Simulation summary

Compound & Space group & Method & Result \\
\hline
Al6PAs2Sb3 & P3m1 & PET-MAD-S 1.6 (machine-learned potential) & elastic stiffness coefficient c44 30.51 GPa; VRH Poisson's ratio 0.265; empirical-model Hv 4.998 GPa; longitudinal sound velocity vl (polycrystalline) 5.210 km s⁻¹; speed of sound (shear waves, polycrystal) 2.946 km s⁻¹; Debye characteristic temperature from elastic data 330.6 K \\
orthorhombic B2NP & Pmc21, orthorhombic & DFT-LDA & directional harmonic mean hole mass ⟨1/mh*⟩⁻¹ 0.269 mₑ \\
tetragonal ordered Mg0.5Cd0.5O & I-42d, tetragonal & PET-MAD-S 1.6 (machine-learned potential) & G_Hill 30.38 GPa; modulus of elasticity (Hill average) 83.68 GPa; E − E(R-3m) 68.93 meV/atom; VRH Poisson's ratio 0.377; longitudinal sound velocity vl (polycrystalline) 5.516 km s⁻¹; speed of sound (shear waves, polycrystal) 2.449 km s⁻¹ \\
orthorhombic AgScBaTe2Se & Cmcm, orthorhombic & PET-MAD-S 1.6 (machine-learned potential) & V/N 29 Å3/atom \\